corundum (Al2O3), Cl-vacancy pair (Cl_O–V_Al), charge -1, spin 1/2, about C1 symmetry, nucleus: Al with 6 O at 1.82 to 2.00 Å, 1.88 Å from the atom with the most spin by DD-PBE0 on HSE06 geometries -> ²⁷Al CQ -2.63 MHz, net unpaired spin inside the atomic Voronoi polyhedron -0.004 electrons
AlN, vacancy-H pair (V_Al–H_i), charge 0, spin 1, about Cs symmetry, nucleus: Al with 4 N at 1.87 to 1.89 Å, 1.87 Å from the atom with the most spin, mean of 2 alike, the higher in isotropic coupling's size of 2 such by DD-PBE0 on HSE06 geometries -> ²⁷Al CQ 2.66 MHz, net unpaired spin inside the atomic Voronoi polyhedron 0.000 electrons